DFT-HSE06 gives interstitial carbon near the 4H-SiC(1-100)/SiO₂ interface (3.9 Å into the 4H-SiC from interface 1, bonded to 1 C + 2 Si at charge +2, bonded to 1 C + 3 Si at charge -2) (remark: one site in one model; this method missed its lab check; includes rebonding) a vertical (-2 → -1) level relative to the valence band maximum of 4H-SiC of 2.34 eV, a lattice relaxation energy following the vertical -2 → -1 transition of 0.55 eV and a ΔQ (-1/-2) of 5.8 amu^½ Å.